{"compound": "rhombohedral BaCN2 (11-20)", "method": "DFT-r2SCAN", "surface energy [J/m²]": 0.23}
{"compound": "Mo5Nb (041)", "space_group": "Cmmm, orthorhombic", "method": "DFT-r2SCAN", "surface energy [J/m²]": 3.26}